First-principles data

We ran GGA-PBE on BaSr3 in #225 and found that its elastic constant C44 is 15.43 GPa and its ν_VRH is 0.237.
We ran SevenNet-l3i5 (machine-learned potential) on Ti2Nb3ZrN6 in P3m1 and found that its elastic constant C44 is 125.6 GPa.
When AsGa2P in #115 (lattice parameters set to In2PAs values) is calculated with GGA-PBE (remark: doubtful: the k-mesh, or the interpolation on it, may be too coarse), the elastic constant C44 is 30.54 GPa, the ν_VRH is -0.021, the aggregate compressional wave velocity VP is 3.897 km s⁻¹, the vt (polycrystal) is 2.784 km s⁻¹ and the Debye characteristic temperature from elastic data is 295.4 K.
We ran PET-OMat-S (machine-learned potential) on C2HfTa in #123 and found that its elastic constant C44 is 168.6 GPa, its ν_VRH is 0.212, its aggregate compressional wave velocity VP is 6.260 km s⁻¹, its vt (polycrystal) is 3.783 km s⁻¹ and its Debye characteristic temperature from elastic data is 546.9 K.